YVN2 (P63/mmc), neutral Y vacancy, 32-atom cell, from the pure elements by DFT (LDA) (remark: doubtful: it includes the strain energy of another functional's geometry) -> formation energy E_f 5.18 eV
Fe1 Ta6 V1 (I4/mmm), neutral antisite Ta on the Fe sublattice, 32-atom simulation cell, with respect to the elemental phases by DFT (r2SCAN) -> formation energy E_f 0.23 eV
Al7P5As2 (R3m), neutral As vacancy (site 1 of 2), 56-atom cell, from the pure elements by vdW-DF-cx (remark: doubtful: it includes the strain energy of another functional's geometry) -> formation energy E_f 3.57 eV
B2 K2 S7 (P-1), neutral vacant S site (site 3 of 4), 44-atom simulation cell, with respect to the elemental phases by DFT-PBEsol (remark: doubtful: it relaxed to a cell whose proportions differ from the given one's by over 8%) -> formation energy E_f 0.57 eV
Cd2OS (P3m1), neutral O vacancy, 36-atom cell, from the pure elements by DFT-PBEsol -> formation energy E_f 2.55 eV
TaMo3S7Se (P3m1), neutral Se vacancy, 48-atom cell, from the pure elements by optB88-vdW (remark: doubtful: it includes the strain energy of another functional's geometry) -> formation energy E_f 2.53 eV
La2SbTe3 (P4/nmm), neutral Te vacancy (site 3 of 3), 24-atom cell, from the pure elements by DFT-PBEsol (remark: doubtful) -> formation energy E_f 2.96 eV
Mo1 Ru1 Ta1 V1 (P4mm), neutral vacant vanadium site, 32-atom simulation cell, with respect to the elemental phases by r2SCAN+SOC (remark: doubtful: it includes the strain energy of another functional's geometry) -> formation energy E_f 3.50 eV
Be2 P2 Sr1 (I4/mmm), neutral antisite P on the Be sublattice, 25-atom simulation cell, with respect to the elemental phases by DFT (r2SCAN) -> formation energy E_f 4.03 eV
As6 Mo3 Nb1 (Cm), neutral antisite Nb on the Mo sublattice (next to 6 As), 30-atom simulation cell, with respect to the elemental phases by optB88-vdW (remark: doubtful: it includes the strain energy of another functional's geometry) -> formation energy E_f -0.33 eV
Ca8 P1 Sb5 (I-4), neutral vacant Sb site (site 1 of 2), 28-atom simulation cell, with respect to the elemental phases by DFT (r2SCAN) -> formation energy E_f 0.44 eV
Mg1 Rh6 W1 (P4/mmm), neutral antisite W on the Rh sublattice (site 1 of 2), 32-atom simulation cell, with respect to the elemental phases by r2SCAN+SOC (remark: doubtful: it includes the strain energy of another functional's geometry) -> formation energy E_f 0.73 eV
In1 N3 Sc4 (P6_3/mmc), neutral vacant N site (site 2 of 2), 48-atom simulation cell, with respect to the elemental phases by DFT (r2SCAN) -> formation energy E_f 4.90 eV
Al1 In2 N4 Sc1 (P3m1), neutral vacant Al site, 32-atom simulation cell, with respect to the elemental phases by DFT (r2SCAN) -> formation energy E_f 7.84 eV
Ir1 Y1 Zn4 (F-43m), neutral vacant Zn site, 24-atom simulation cell, with respect to the elemental phases by rev-vdW-DF2 (remark: doubtful: it includes the strain energy of another functional's geometry) -> formation energy E_f 1.29 eV
Pt1 Se4 Zr1 (C2/m), neutral Pt self-interstitial, 36-atom simulation cell, with respect to the elemental phases by PET-OMat-S+D3(BJ) (machine-learned potential) -> formation energy E_f 0.55 eV
Al2 Ca1 Zn4 (I4/mmm), neutral vacant Ca site, 28-atom simulation cell, with respect to the elemental phases by SevenNet-0 (machine-learned potential) -> formation energy E_f 1.79 eV
Au7 Pt1 (Fm-3m), neutral antisite Au on the Pt sublattice, 32-site supercell, μ_Au at the Au-rich limit by GAM (remark: doubtful: it includes the strain energy of another functional's geometry) -> formation energy E_f 0.41 eV
Cd1 F6 Mg1 Rb2 (Fm-3m), neutral F self-interstitial, 30-atom simulation cell, with respect to the elemental phases by DFT (r2SCAN) -> formation energy E_f 1.01 eV
Ni7 Ti6 (R-3m), neutral vacant Ti site (15-fold site), 52-site supercell, μ_Ti at the Ti-rich limit by hybrid DFT (HSE06) (remark: doubtful: it includes the strain energy of another functional's geometry) -> formation energy E_f 2.94 eV
Se1 Te7 Zn8 (Cm), neutral vacant Zn site (site 4 of 6), 32-atom simulation cell, with respect to the elemental phases by r2SCAN+SOC (remark: doubtful: it includes the strain energy of another functional's geometry) -> formation energy E_f 2.29 eV
InAlS3 (C2/m), neutral Al-on-In antisite, 30-atom cell, from the pure elements by HSE06+D3(BJ) (remark: doubtful: it includes the strain energy of another functional's geometry) -> formation energy E_f -1.00 eV
S1 Se1 Sn1 (P3m1), neutral antisite Se on the S sublattice (site 3 of 4), 36-atom simulation cell, with respect to the elemental phases by rev-vdW-DF2 -> formation energy E_f 0.22 eV
Zr2PdSi2 (Immm), neutral Pd-on-Si antisite, 35-atom cell, from the pure elements by hybrid DFT (HSE06) (remark: doubtful: it includes the strain energy of another functional's geometry) -> formation energy E_f 1.23 eV
Pb5ZnS5Te (P1), neutral Pb vacancy (next to 3 S), 24-atom cell, from the pure elements by DFT-PBEsol -> formation energy E_f 2.26 eV
Au1 Mg2 Rh1 (Fm-3m), neutral vacant Au site, 32-atom simulation cell, with respect to the elemental phases by MACE-MPA-0 (machine-learned potential) -> formation energy E_f 1.45 eV
Mn1 Pt2 Se6, neutral antisite Se on the Pt sublattice in a sheet, 27-atom simulation cell, with respect to the elemental phases by PET-OMat-S (machine-learned potential) -> formation energy E_f 1.61 eV
Ga1 Pd1 Sr1 Zn1 (R3m), neutral vacant Sr site, 32-atom simulation cell, with respect to the elemental phases by MACE-MPA-0 (machine-learned potential) -> formation energy E_f 2.24 eV
Ba2 Lu2 O5 (Ima2), neutral vacant O site (site 3 of 3), 36-atom simulation cell, with respect to the elemental phases by WC (remark: doubtful: it includes the strain energy of another functional's geometry) -> formation energy E_f 5.98 eV
Cd4 Hg3 Se2 Te5 (P1), neutral vacant Te site (site 5 of 5), 28-atom simulation cell, with respect to the elemental phases by r2SCAN+D4 -> formation energy E_f 1.53 eV
Al1 Si1 Ta4 (P4/mcc), neutral vacant Ta site, 24-atom simulation cell, with respect to the elemental phases by DFT (r2SCAN) -> formation energy E_f 3.41 eV
Cd4 Ge1 O16 Sn5 (P-1), neutral vacant Cd site (site 2 of 2), 26-atom simulation cell, with respect to the elemental phases by DFT-PBEsol -> formation energy E_f 5.16 eV